r²SCAN on HSE06 geometries predicts that As on O's site in α-Al2O3 [R-3c] (charge 0, spin 1/2, about C2 symmetry) has a combined contribution of all aluminum atoms to the net spin magnetisation of 0.11 electrons, a combined contribution of all arsenic atoms to the net spin magnetisation of 0.59 electrons and a combined contribution of all oxygen atoms to the net spin magnetisation of 0.30 electrons. DD-PBE0 on HSE06 geometries gives As on Al's site in wurtzite AlN [P63mc] (charge -1, spin 1/2, about Cs symmetry) (remark: this charge is never the stable one) a combined contribution of all aluminum atoms to the net spin magnetisation of 0.14 electrons, a combined contribution of all arsenic atoms to the net spin magnetisation of 0.47 electrons and a combined contribution of all nitrogen atoms to the net spin magnetisation of 0.39 electrons.